Within WC, a neutral vacant Ga site (Va(Ga)) in AlGaN2 in R-3m (supercell of 28 atoms) (remark: doubtful: the moment doesn't fit the electron count, so bands are partly filled on this k-mesh) is found to have a computed widest gap near the Fermi level of 2.622 eV and a computed gap between filled and empty levels of 0.000 eV. Within PBE0@PBE, Se substituting for S (next to 3 Sn) in SnGeS2 in Pmn21 (1 in 16) is found to have a computed widest gap near the Fermi level of 1.746 eV and a computed gap between filled and empty levels of 1.746 eV.